Simulation summary

compound & symmetry & functional & remark & result \\
\hline
PdSrTe & P$\bar{6}$m2 & rev-vdW-DF2 & - & V/N 27.2 Å³ per atom \\
ordered Sn$_{0.25}$Ge$_{1.75}$Pb & P3m1 & HISS & - & V/N 28.9 Å³ per atom \\
LaBaTeS & C2/m & optB86b-vdW & doubtful: it includes the strain energy of another functional's geometry & ΔH$_f$ -1.95 eV/atom \\
AlTe & Fm$\bar{3}$m & r2SCAN+SOC & - & V/N 25.0 Å³ per atom \\